perovskite CoF3K; HSE06; a 4.085 Å; vs experiment: a = 4.08 Å (perovskite, cubic or pseudocubic cell)
tetragonal Ge3Ru2; r2SCAN+D3; a 5.713 Å; lattice constant c 9.227 Å; vs experiment: a = 5.709 Å (tetragonal Ru2Si3 type, x-ray diffraction)
tetragonal BaO3Ti; rVV10; a 4.011 Å; lattice constant c 4.146 Å; vs experiment: a = 3.99 Å
In2Na2S6Si (Cc, monoclinic); r2SCAN+rVV10; a 12.020 Å; lattice parameter b 7.758 Å; lattice constant c 12.213 Å; β 108.63 degrees